Calculated properties

V8O (P-1) | Meep, on r²SCAN+rVV10 | extinction ratio of the wire grid at 193 nm: 11.9 dB | optical transmission through the wire-grid polarizer (WGP) at 193 nm: 30 %
CaNi(CO3)2 (R-3) | Meep, on r²SCAN+U with the gap of HSE06 | extinction ratio of the wire grid at 193 nm: 3.9 dB | optical transmission through the wire-grid polarizer (WGP) at 193 nm: 75 %
KCuHfS3 (Cmcm) | Meep, on r²SCAN with the gap of HSE06 | extinction ratio of the wire grid at 193 nm: 37.2 dB | optical transmission through the wire-grid polarizer (WGP) at 193 nm: 23 %
GeSb4Se4 (P-3m1) | Meep, on r²SCAN+D4 | extinction ratio of the wire grid at 193 nm: 5.9 dB | optical transmission through the wire-grid polarizer (WGP) at 193 nm: 20 %